Calculated properties

We ran r²SCAN ΔSCF on r²SCAN+rVV10 geometries on a surface Ti atom (bonded to 8 Si, and to N of the adsorbate; level with the adsorbate-free surface's top heavy atom) beside intact adsorbed N2H4 on bare (001) surface of C54-TiSi2 (areal coverage of 0.64 per square nanometer) (remark: its lab check passed, but had no case like this; the thin slab distorts; the surface is metastable, as it has a lower form) and found that its core-level Ti 2p3/2 binding-energy shift (relative to the substrate's own line) is 0.64 eV, its initial-state part of the Ti 2p3/2 shift (relative to the substrate's own line) is 0.97 eV and its final-state (screening) part of the Ti 2p3/2 shift (relative to the substrate's own line) is -0.33 eV.
We ran r²SCAN ΔSCF on r²SCAN+rVV10 geometries on a surface Ti atom (bonded to 5 N, and to N of the adsorbate; level with the adsorbate-free surface's top heavy atom; one of 2 alike) beside intact adsorbed benzotriazole on TiN(100) (clean surface) (areal coverage of 0.86 per square nanometer) (remark: its lab check passed, but had no case like this) and found that its core-level Ti 2p3/2 binding-energy shift (relative to the substrate's own line) is 0.12 eV, its initial-state part of the Ti 2p3/2 shift (relative to the substrate's own line) is 0.19 eV and its final-state (screening) part of the Ti 2p3/2 shift (relative to the substrate's own line) is -0.07 eV.